When the gas-phase dissociative ionization e⁻ + TiCl2(OH) → TiCl(OH) + Cl⁺ + 2 e⁻ is calculated with CCSD(T)//ωB97X-D3(BJ) (remark: not checked against measurements), the E<sub>th</sub> (thermochemical, 0 K) is 17.67 eV. When the aqueous-phase oxidation of SiH<sub>2</sub>F-SiH<sub>3</sub> (a model cluster for silicon) by HO<sub>2</sub>⁻ at the Si-Si bond (with 3 extra water molecules treated explicitly, 1 mol L⁻¹ etchant, oxidation via a multistep mechanism) is calculated with r²SCAN-D4/SMD//B3LYP-D4 (remark: this method missed its lab check), the ΔG(separated reactants → reactant complex) at 25 °C is 16.6 kJ mol⁻¹, the Gibbs energy change from the separated reactants to the first intermediate (adduct) at 25 °C is 8.7 kJ mol⁻¹, the Gibbs energy of the second transition state relative to the separated reactants (Si-O forms and Si-O breaks, 25 °C) is 17.1 kJ/mol, the Gibbs free energy of the second intermediate (adduct) relative to the separated reactants at 25 °C is -33.1 kJ mol⁻¹, the Gibbs energy of the third transition state relative to the separated reactants (Si-O forms, Si-Si breaks and O-O breaks, 25 °C) is -35.5 kJ/mol and the product-complex free energy at 25 °C, referenced to the free reactants is -546.7 kJ mol⁻¹. When Nb (niobium) (Im-3m) (pure shear stress on the (123) plane in the [11-1] direction) is calculated with r2SCAN meta-GGA, the Cauchy shear stress at 1.4% shear strain is 0.38 GPa. When gaseous AlMe2(OCH2CF3)⁻ (doublet, anion of: dimethyl(2,2,2-trifluoroethoxo)aluminium) is calculated with ωB97X-D3(BJ), the Al Hirshfeld charge is 0.14 e, the least positive methyl ligand charge (Hirshfeld) is -0.34 e, the Hirshfeld charge per methyl ligand (most positive value) is -0.33 e, the Hirshfeld charge on the 2,2,2-trifluoroethoxo ligand is -0.47 e, the Hirshfeld atomic spin population of aluminum is 0.74 and the Hirshfeld spin population per CH3 ligand is 0.09. We ran scalar-relativistic r²SCAN on an isolated pair of neutral Al and Zr atoms (lowest electronic state found, relative to the separate atoms) (remark: not checked against measurements; r2SCAN's free Zr atom has a configuration that isn't the lowest in CCSD(T)) and found that its pair potential V(r) at r = 0.9 Å is 155.7 eV, its pair potential V(r) at r = 1 Å is 106.0 eV, its pair potential V(r) at r = 1.1 Å is 70.98 eV, its pair potential V(r) at r = 1.2 Å is 46.75 eV, its pair potential V(r) at r = 1.3 Å is 30.65 eV and its pair potential V(r) at r = 1.4 Å is 20.16 eV. When a Zn atom (neighbours O at 1.95, 1.98, 2.03 and 2.13 Å; nearest metal Zn at 2.87 Å; 3.05 Å from the defect) at an O vacancy (charge +1; the missing O was bonded to 4 Zn; nearest metals Zn at 1.8 Å, Zn at 2.3 Å, Zn at 2.5 Å, Zn at 2.7 Å and Zn at 3.1 Å) in amorphous Ga-Zn-O with Ga:Zn = 1:5 is calculated with HSE06 on r²SCAN geometries (remark: not checked against measurements; a learned potential made the glass; it may ionize in a larger cell; the isotropic part lacks core polarization; this form is never the stable one in HSE06), the isotropic ⁶⁷Zn hyperfine coupling constant is 30.5 MHz, the principal value of A(⁶⁷Zn) with the smallest magnitude is 28.4 MHz, the ⁶⁷Zn hyperfine principal value (intermediate in magnitude) is 29.4 MHz and the zinc-67 principal hyperfine parameter A of largest magnitude is 33.7 MHz. We ran transition-state theory on HSE06-D3(BJ)//r²SCAN+rVV10 on the reaction [C11H19O2]* + Hf(NMe2)4 → NMe2* + [C11H19O2]Hf(NMe2)3 (Hf(NMe2)4 = tetrakis(dimethylamido)hafnium) at a full inhibitor layer of 2,2,6,6-tetramethyl-3,5-heptanedione (enol) (bound by Hthd + NH2* → C11H19O2* + NH3; 1.7 per nm²), less one molecule per cell, on amorphous Si<sub>3</sub>N<sub>4</sub> film surface with NH<sub>2</sub> and NH site densities of 4.3 and 4.3 nm⁻², respectively (surface cell area 1.16 nm², p = 10 Pa) (remark: not checked against measurements; from a constrained structure, not a true saddle; its edge-sharing tetrahedra may be unusually reactive; one patch of a glass that a learned potential made; other bonds change too; the reference layer relaxed to a lower form; the slab has a lower form; with estimated vibrations) and found that its log10 of the rate constant from the adsorbed state in s⁻¹ at 250 °C is -45.6. When the dication [Hg(NH<sub>3</sub>)<sub>3</sub>(H<sub>2</sub>O)<sub>2</sub>]²⁺ in water (singlet trigonal-bipyramidal complex) is calculated with B3LYP-D4/C-PCM with no outer waters, the O–H bond length of the H with the most positive partial charge is 0.970 Å, the ZPVE is 418.9 kJ mol⁻¹ and the coordination number of Hg is 5. We ran scalar-relativistic CCSD(T) on a pair of neutral O and Cs atoms in vacuum (head-on approach along the lowest potential curve found, at the stated c.m. energy) (remark: not checked against measurements) and found that its internuclear separation at closest approach for E = 1000 eV is 0.4773 Å and its internuclear separation at closest approach for E = 3000 eV is 0.3109 Å. When an unsupported 3-cation-layer (111) slab cleaved from ferroelectric o-ZrO<sub>2</sub> (Pca21) (4 adsorbed H<sub>2</sub>O per face in a 46 Å² cell, negative face given 1 H⁺ taken from the positive face, polar direction c) is calculated with one-shot HSE06 on r²SCAN+rVV10 orbitals and geometries (remark: not checked against measurements; some molecules are loosely bound and turn easily; sensitive to the arrangement of H), the shift in bulk-based ionization potential from the bare-slab value (averaged over both surfaces) is -1.48 eV. We ran r²SCAN+rVV10 on the surface formed by adsorbing HBr on bare rutile TiO<sub>2</sub>(110) at an areal density of 3.5 nm⁻² (1.15 nm² slab cell) (remark: from a provisional projection; sensitive to the slab's thickness) and found that its mean H-O ICOHP for added H bonded to 1 O is -9.08 eV and its ICOBI bond index of the H–O bonds, averaged over added H with O coordination number 1 is 0.73. We ran HSE06 ΔSCF on r²SCAN geometries on the O atom (of those within 4 Å) whose 1s level changes most at an O vacancy (charge 0) in amorphous In-Ga-O with In:Ga = 1:1 (remark: not checked against measurements; a learned potential made the glass; some sites may ionize in a larger cell; some sites aren't minima in HSE06; some sites include a lasting rearrangement of the glass) and found that its average O 1s binding energy shift of 16 sites with respect to the O average in the defect-free film is -0.17 eV, its ΔBE(O 1s) relative to the O mean in the defect-free film (min of 16 sites) is -0.94 eV, its shift in O 1s core-electron binding energy (ΔCEBE) from the O average of the film without defects, maximum of 16 sites is 1.23 eV and its dispersion (1 s.d.) of oxygen 1s core-level shifts among 16 sites is 0.50 eV. We ran PBE0-D3(BJ) on a saddle from the learned potential OrbMol-v2 on the formation of WO<sub>2</sub> and CO<sub>2</sub> from WO<sub>3</sub> and CO by gas-phase O-atom transfer (remark: not checked against measurements; DFT didn't confirm this saddle) and found that its electronic energy of the transition state for step 2 of 2 on the singlet pathway relative to the separated reactants is -17.7 kJ mol⁻¹. We ran r²SCAN-D4/SMD//B3LYP-D4 on the aqueous cleavage of the Si-O bond of Si(OH)3-OSiH3 (a cluster model of SiO2) by acid hydrolysis with H3O⁺ (2 further explicit waters, etchant at 1 mol/L, associative path) (remark: this method missed its lab check; probably too high, as the hydronium must stay beside the bond) and found that its ΔG(separated reactants → reactant complex) at 25 °C is 19.9 kJ mol⁻¹, its Gibbs free energy difference ΔG at 25 °C of transition state 1 (Si-O formation accompanied by H transfer) with respect to the sum of the isolated reactants is 79.0 kJ mol⁻¹, its Gibbs free energy of the intermediate (adduct) relative to the separated reactants at 25 °C is 73.9 kJ mol⁻¹, its Gibbs free energy ΔG at 25 °C of the second transition state, in which the Si–O bond breaks and H is transferred, referenced to infinitely separated reactants is 79.3 kJ mol⁻¹ and its product-complex free energy at 25 °C, referenced to the free reactants is 44.8 kJ mol⁻¹. When a Cl atom (in Cl3Ti; bonded to Ti, and to 2 Mo of the surface) of the adsorbed product of the step TiCl4 → TiCl3* + Cl* on half-monolayer (2×1) phase of O in triply coordinated sites on Mo(110) (at a coverage of 0.89/nm²) is calculated with RPBE ΔSCF on r²SCAN+rVV10 geometries (remark: not checked against measurements; the product may have lower forms), the chemical shift of the chlorine 2p3/2 binding energy relative to chlorine bonded to titanium in TiCl<sub>4</sub> vapour, corrected by adding the work function of the adsorbate-free surface is -2.31 eV. When the reaction CH3CH2I* → CH2CH2I* + H* on Ru(0001) precovered with 5.9 CH3 per nm² (1.02 nm² cell) is calculated with rev-vdW-DF2 (remark: not checked against measurements; an adsorbed state may be short-lived), the ΔE<sub>rxn</sub> (species adsorbed separately) is 0.21 eV. When the gas-phase dissociative ionization e⁻ + InMe3(NCMe) → InMe3⁺ + MeCN + 2 e⁻ (NCMe: acetonitrile) is calculated with r²SCAN-D4//ωB97X-D3(BJ) (remark: not checked against measurements), the E<sub>th</sub> (thermochemical, 0 K) is 8.25 eV. When the fragmentation of a C6 chain adsorbed on Al-terminated Al<sub>3</sub>Ti(110) into 2 surface-bound CCC species (chain-C6: a chain of bare carbon atoms) is calculated with r²SCAN+rVV10//rev-vdW-DF2 (remark: not checked against measurements), the ΔE<sub>rxn</sub> (species adsorbed separately) is -2.04 eV. When gaseous GeMe3(NHtBu) (name: (tert-butylamino)trimethylgermane) is calculated with ωB97M-V without VV10//ωB97X-D3(BJ) (remark: not checked against measurements), the mean static electronic polarizability ⟨α⟩ is 18.9 Å^3. When the carbon-strontium pair (C<sub>O</sub>–Sr<sub>Hf</sub>) in monoclinic hafnium oxide (P2<sub>1</sub>/c) (charge -1, at a 3-fold site of O, C1 symmetry, local vibrational mode: the only one, mainly a stretch of O-C) is calculated with r2SCAN meta-GGA (remark: its lab check passed, but had no case like this), the ¹²C→¹³C isotope shift of the harmonic frequency for the defect's C atom is -24.0 cm-1 and the harmonic isotopic shift on replacing ¹⁶O with ¹⁸O at a site 1.48 Å from the defect's C is -10.0 cm-1. When the reaction Al* + F* + HNMe2(g) → Al(NMe2)* + HF(g) at the added Al atom (originally bonded to 5 F) on α-AlF<sub>3</sub>(01-12) plus one AlF<sub>3</sub> unit (1.92 nm² slab cell) is calculated with HSE06-D3(BJ)//r²SCAN+rVV10 (remark: not checked against measurements), the ligand-uptake reaction energy is 0.32 eV. When the surface reaction SiH(CH<sub>3</sub>)<sub>3</sub>_ads → SiH(CH<sub>3</sub>)<sub>2</sub>_ads + CH<sub>3</sub>_ads over Ir(111) is calculated with harmonic transition-state theory on optB88-vdW//rev-vdW-DF2 (remark: the same calculation in rev-vdW-DF2 missed its lab check on barriers; it probably has a faster way to split), the log10(k<sub>f</sub>/s⁻¹) at 200 °C is 0.2, the log10(k<sub>f</sub>/s⁻¹) at 300 °C is 2.1, the log10(k<sub>f</sub>/s⁻¹) at 400 °C is 3.4, the log10 of the reverse rate constant in s⁻¹ at 300 °C, per site at unit coverages is -4.1 and the log10 of the reactive sticking coefficient at 300 °C is -8.2. When an O atom (bonded to 1 In, 1 Ga and 1 Zn; 3.71 Å from the defect) at an O vacancy (charge 0; the missing O was bonded to 3 In; nearest metals In at 1.7 Å, In at 2.1 Å, In at 2.4 Å, Ga at 2.9 Å and Ga at 3.5 Å) in amorphous InGaZnO<sub>4</sub> quenched at 3 K/ps is calculated with HSE06 on r²SCAN geometries (remark: such values missed their lab check; a learned potential made the glass), the ¹⁷O NMR quadrupolar coupling parameter C_Q is -4.41 MHz. When an O atom (bonded to 1 Ga and 3 Zn; 3.24 Å from the defect) at interstitial H (charge -1; as a hydroxyl; nearest metals Zn at 2.4 Å, Zn at 2.4 Å, In at 2.6 Å, Zn at 2.7 Å and Zn at 2.7 Å) in a-In–Ga–Zn–O with cation ratio In:Ga:Zn = 1:3:6 is calculated with r2SCAN meta-GGA (remark: not checked against measurements; a learned potential made the glass; metals trap two of the electrons, and in HSE06 such forms are almost never as stable as charge +1; without the cell's charged background, about 0.2 eV higher per unit of positive charge; with the core hole its sign may differ), the O 1s BE shift (initial state only) vs. mean O BE of the defect-free film is 0.28 eV and the initial-state O 1s core-level binding energy shift relative to the same atom in the defect-free structure is -0.40 eV. We ran r2SCAN meta-GGA on interstitial C solute at the asymmetric 52.2° Σ75 (3 -4 0)/(2 -11 10) boundary in fcc Rh (141 sites prescreened with a machine-learned potential, this one at rank 100 from the most stable, 0.92 solute atoms per square nanometre) (remark: not checked against measurements; it moved off that site as it relaxed) and found that its ΔE<sub>seg</sub> (reference: solute at its most stable site in bulk Rh, negative = favourable) is -0.53 eV. We ran PBE0-D3(BJ)//ωB97X-D3(BJ) on the gas-phase dissociative electron attachment e⁻ + BBrI → BBr + I⁻ (remark: not checked against measurements) and found that its E<sub>th</sub> (thermochemical, 0 K) is -0.65 eV. When the reaction MoF5* + SiH3* → MoF4* + SiH3F* on Si-terminated hexagonal MoSi2(10-11) is calculated with optB88-vdW//rev-vdW-DF2 (remark: this method puts whole depositions too far uphill; the surface itself rearranges), the ΔE<sub>rxn</sub> (species adsorbed separately) is -0.02 eV. We ran CCSD(T)//ωB97X-D3(BJ) on the Cl-loss channel forming ScCl<sub>2</sub>(AsH<sub>3</sub>)⁻ in DEA to gaseous ScCl<sub>3</sub>(AsH<sub>3</sub>) (remark: not checked against measurements; a ground state's spin is unsure) and found that its E<sub>th</sub> (thermochemical, 0 K) is 4.61 eV. We ran HSE06 ΔSCF on r²SCAN geometries on a missing arsenic atom (v<sub>As</sub>) in cubic aluminum arsenide (charge +1, atom: As with 4 Al at 2.45 to 2.49 Å, 4.0 Å from the defect) (remark: such values missed their lab check) and found that its As 3d BE shift vs. pristine crystal is 0.33 eV. We ran PBEsol on HSE06 geometries on an O vacancy (charge 0; 1.4 Å into the amorphous SiO2 from the interface; nearest its centre are Si at 1.3 Å, Si at 1.4 Å and O at 2.4 Å) in a stack of Si(001)–SiO<sub>2</sub> interface (remark: atoms' shifts narrowly missed their lab check; one small model of the interface) and found that its defect-induced O 1s BE shift in the initial-state approximation (one atom, 3.2 Å from the defect center) is 0.03 eV, its defect-induced Si 2p BE shift in the initial-state approximation (one atom, 3.4 Å from the defect center) is -0.09 eV, its initial-state O 1s BE shift due to the defect for the atom with the lower of 2 distinct values 3.5 Å from its center is -0.01 eV, its defect-induced O 1s XPS binding energy shift in the initial-state approximation for the one atom of the higher-valued of 2 types located 3.5 Å from the center of the defect is 0.05 eV, its defect-induced Si 2p BE shift in the initial-state approximation (one atom, 3.6 Å from the defect center) is -0.05 eV and its defect-induced O 1s BE shift in the initial-state approximation (one atom, 3.7 Å from the defect center) is -0.07 eV. When the reaction P2* → 2 P* on Si-terminated MnP-type RhSi(011) (axes b < a < c) is calculated with optB88-vdW//rev-vdW-DF2 (remark: the same calculation in rev-vdW-DF2 missed its lab check), the activation energy from the adsorbed reactant is 0.42 eV. We ran r²SCAN+rVV10 on a freestanding Hf<sub>0.5</sub>Zr<sub>0.5</sub>O<sub>2</sub> membrane with (-111) faces and 8 cation layers, derived from the monoclinic P21/c polymorph (Hf/Zr/Hf/Zr plane sequence, 4 O replaced per side per 44 Å² cell, with 2 F for every O removed) (remark: not checked against measurements) and found that its in-plane surface stress τ in the direction of the 6.73 Å cell vector (positive in tension) is -0.91 N/m, its diagonal component of the surface stress tensor perpendicular to the 6.73 Å lattice vector (tension taken as positive) is -1.00 N/m and its shear surface stress along the 6.73 Å cell edge (absolute value) is 0.49 N/m.